Computed values

We ran HSE06 on a nearest-neighbor C_B–N_B pair in h-boron nitride (at the measured lattice, charge 0, spin 1/2, about C1 symmetry, nucleus: N with 1 N at 1.40 Å and 2 B at 1.43 to 1.47 Å, 1.4 Å from the atom with the most spin) and found that its net p spin on the atom (in its PAW sphere) is 0.015 electrons.

When a nearest-neighbor N_O–Y_Ge pair in hexagonal germania (charge 0, spin 1, about C1 symmetry, nucleus: O with 1 Ge at 1.71 Å and 1 Y at 2.09 Å, 2.82 Å from the atom with the most spin) is calculated with HSE06, the net p spin on the atom (in its PAW sphere) is 0.027 electrons.

When As on N's site next to Fe on Ga's site in wurtzite GaN (P63mc) (charge 0, spin 5/2, about C3v symmetry, nucleus: N with 3 Ga at 1.94 Å and 1 Fe at 1.95 Å, 1.95 Å from the atom with the most spin, mean of 3 alike) is calculated with HSE06, the net p spin on the atom (in its PAW sphere) is 0.098 electrons.

When Ir on In's site in bixbyite In2O3 (Ia-3) (charge +2, spin 1, on the In site with 6 O at a mean 2.18 Å, about Ci symmetry, nucleus: O with 1 Ir at 1.91 Å and 3 In at 2.27 to 2.40 Å, 1.91 Å from the atom with the most spin, mean of 2 alike) is calculated with HSE06, the net p spin on the atom (in its PAW sphere) is 0.174 electrons.

When the point defect Ga_Zr in m-zirconium dioxide (charge +2, spin 3/2, about C1 symmetry, nucleus: O with 2 Zr at 2.05 to 2.11 Å and 1 O at 2.30 Å, 3.07 Å from the atom with the most spin) is calculated with HSE06 (remark: a lower, rearranged state exists), the net p spin on the atom (in its PAW sphere) is 0.541 electrons.

We ran HSE06 on a nearest-neighbor Zr_Y–H_i pair in C-type yttria (charge -1, spin 1/2, on the Y site with 6 O at a mean 2.28 Å, about C1 symmetry, nucleus: O with 1 Zr at 2.15 Å and 3 Y at 2.26 to 2.36 Å, 2.15 Å from the atom with the most spin) and found that its net p spin on the atom (in its PAW sphere) is 0.011 electrons.

When Zr on Hf's site next to interstitial O in HfO2 (Pca21) (charge -1, spin 1/2, about C1 symmetry, nucleus: O with 3 Hf at 2.03 to 2.18 Å, 2.37 Å from the atom with the most spin) is calculated with HSE06 (remark: this charge is never the stable one; the electron may be partly the host's own), the net p spin on the atom (in its PAW sphere) is 0.014 electrons.

We ran HSE06 on a nearest-neighbor Fe_Ga–Li_Ga pair in beta-gallium(III) oxide (charge -1, spin 2, on the Ga site with 4 O at a mean 1.84 Å and the Ga site with 6 O at a mean 2.00 Å, about C1 symmetry, nucleus: O with 2 Ga at 1.84 to 1.85 Å and 1 Fe at 1.93 Å, 1.93 Å from the atom with the most spin) and found that its net p spin on the atom (in its PAW sphere) is 0.054 electrons.

We ran HSE06 on the point defect Sr_Hf in ordered Hf0.5Zr0.5O2 (No. 7) (polar orthorhombic phase, Hf and Zr in alternate (001) planes, charge -1, spin 1/2, about C1 symmetry, nucleus: O with 1 Hf at 2.08 Å, 1 O at 2.08 Å, 1 Zr at 2.10 Å and 1 Sr at 2.34 Å, with the most spin) (remark: this charge is never the stable one) and found that its net p spin on the atom (in its PAW sphere) is 0.512 electrons.

We ran HSE06 on a nearest-neighbor N_i–N_i pair in w-aluminum nitride (charge -1, spin 1/2, about C1 symmetry, nucleus: N with 2 N at 1.33 to 1.43 Å and 2 Al at 1.80 to 2.04 Å, part of the defect, 1.33 Å from the atom with the most spin) and found that its net p spin on the atom (in its PAW sphere) is 0.136 electrons.

When a nearest-neighbor Cu_Zn–N_O pair in wurtzite zinc oxide (charge +3, spin 1/2, about Cs symmetry, nucleus: O with 1 N at 1.25 Å, 1.25 Å from the atom with the most spin) is calculated with HSE06 (remark: may be spin-contaminated), the net p spin on the atom (in its PAW sphere) is 0.364 electrons.

When a nearest-neighbor N_O–Va_Al pair in theta-aluminum oxide (charge 0, spin 1, on the Al site with 4 O at a mean 1.77 Å and the O site with 3 Al at a mean 1.83 Å, about Cs symmetry, nucleus: N with 1 O at 1.27 Å and 1 Al at 2.30 Å, part of the defect and with the most spin) is calculated with HSE06, the net p spin on the atom (in its PAW sphere) is 0.986 electrons.

When C on Si's site next to S on O's site in α-quartz SiO2 (P3221) (charge -1, spin 1/2, about C1 symmetry, nucleus: O with 1 C at 1.36 Å and 1 Si at 1.62 Å, 1.36 Å from the atom with the most spin) is calculated with HSE06 (remark: a lower, rearranged state exists), the net p spin on the atom (in its PAW sphere) is 0.070 electrons.

We ran HSE06 on a nearest-neighbor Al_Ti–H_i pair in anatase titanium dioxide (charge +1, spin 1/2, about Cs symmetry, nucleus: O with 1 Al at 1.92 Å and 2 Ti at 2.08 to 2.35 Å, with the most spin) (remark: a lower, rearranged state exists) and found that its net p spin on the atom (in its PAW sphere) is 0.703 electrons.

When a nearest-neighbor Y_La–O_i pair in hexagonal lanthana (No. 164) (charge -1, spin 1/2, about Cs symmetry, nucleus: O with 4 La at 2.28 to 2.44 Å and 1 O at 2.51 Å, 2.51 Å from the atom with the most spin) is calculated with HSE06 (remark: this charge is never the stable one), the net p spin on the atom (in its PAW sphere) is 0.021 electrons.

We ran HSE06 on F on O's site next to a vacancy of O in ZrSiO4 (I41/amd) (charge 0, spin 1/2, about Cs symmetry, nucleus: O with 1 Si at 1.63 Å and 2 Zr at 2.14 to 2.29 Å, 5.11 Å from the atom with the most spin) (remark: this charge is never the stable one) and found that its net p spin on the atom (in its PAW sphere) is 0.004 electrons.